Calculated properties

Compound; Symmetry; Theory; Remark; ΔE_f [eV per atom]
CrFe3; R-3m; PET-OMat-S (machine-learned potential); not the ground state; 0.2
Al3 As2 B1 Sb2; Pmm2, no. 25; DFT-PBE; doubtful: it includes the strain energy of another functional's geometry; 0.0
Ca1 In2 Si2; P4mm, no. 99; PET-OMat-S (machine-learned potential); -; 0.1
Al1 Lu2 O6 Ti1; Fm-3m, no. 225; SevenNet-l3i5 (machine-learned potential); -; -3.0
Co3 Ni3 Ti1 W1; Pmm2, no. 25; PET-OMat-S (machine-learned potential); -; -0.2
Ba1 Ca1 F2 I2; R3m, no. 160; DFT-PBEsol; -; -2.8
WMoSeTe3; Pm; PBE+D3(BJ); -; -0.2
Ge2 Sn1 V1; P-4m2, no. 115; DFT (LDA); doubtful: it includes the strain energy of another functional's geometry; 0.6